{"compound": "bare Mo(110)", "system": "band of the symmetric Mo-F stretch of F bonded to three Mo (one mode per cell) at the reacting site before the step WF5* → WF4* + F* (earlier: WF6 dissociates at its bond to F), 1.1 nm² cell", "method": "rev-vdW-DF2", "remark": "such values missed their lab check in r2SCAN+rVV10", "harmonic wavenumber [cm-1]": 396}
{"compound": "the reaction Ir(hfac)(CO)2* → Ir(CO)2* + hfac* on Ir(111) precovered with 5.0 O per nm²", "system": "1.61 nm² cell, hfac: hexafluoroacetylacetonate", "method": "rev-vdW-DF2", "remark": "this method missed its lab check on clean surfaces' barriers; the barrier may be far too high, as the path may not begin at the reactant's lowest pose; DFT didn't follow the whole path; the clean surface's value is doubtful", "energy of the transition state less that on the clean surface, both relative to the gas [eV]": 1.04}
{"compound": "beta-SiC", "system": "B-B pair (B_C–B_Si), 3C polytype, charge -1, spin 1/2, about C3v symmetry, nucleus: B with 3 C at 1.70 Å, part of the defect, 2.06 Å from the atom with the most spin", "method": "HSE06", "quadrupole coupling eQVzz/h of ¹¹B [MHz]": 1.93, "field-gradient asymmetry η": 0.00, "net spin on the atom (in its Voronoi cell) [electrons]": 0.222, "net s spin on the atom (in its PAW sphere) [electrons]": 0.008, "net p spin on the atom (in its PAW sphere) [electrons]": 0.121}
{"compound": "amorphous oxide of In and Ga in the atomic ratio 1:1", "system": "In atom (bonded to 6 O; 2.92 Å from the defect) at interstitial H (charge +1; as a hydroxyl; nearest metals Ga at 2.4 Å, Ga at 2.7 Å, In at 2.8 Å, In at 2.8 Å and In at 2.8 Å)", "method": "LAK on r²SCAN geometries", "remark": "such values missed their lab check, which had only other elements; a learned potential made the glass", "quadrupole coupling C_Q of ¹¹⁵In [MHz]": 253}